Simulation summary

Calculations on Cu substituting for Si in Mg2SiO4 [Fd-3m] (1 in 8) with LDA+U yield a total spin moment ms of the cell of 3 μ_B and a largest local magnetic moment (spin contribution) of 0.890 μ_B.
Calculations on Mo_{Ta} in orthorhombic IrTaSi [Pnma] (sublattice concentration 1/8) with r2SCAN+rVV10 yield an energy of substitution of 1.00 eV.